First-principles data

| formula | space group | system | method | remark | ΔE_f [eV] |
|---|---|---|---|---|---|
| NbMo3S4Se4 | Pmm2 | neutral Mo vacancy (V_Mo) (site 1 of 3), supercell size: 24 atoms, reference: pure elements | PET-MAD-S 1.6 (machine-learned potential) | doubtful: it includes the strain energy of another functional's geometry | 5.5 |